Simulation summary

r2SCAN with HSE06 band edges gives substitutional S on the P site (S_P) in beta-zinc diphosphide (4e site, x = 0.38, y = 0.57, z = 0.72, in the growth limit that most favours the defect) a formation energy (EF = Eg/2) of 1.68 eV. r2SCAN with HSE06 band edges predicts that substitutional Sc on the Mg site (Sc_Mg) in tetragonal magnesium fluoride (at the allowed chemical potentials that minimize its formation energy) has a formation energy (EF = Eg/2) of -1.82 eV.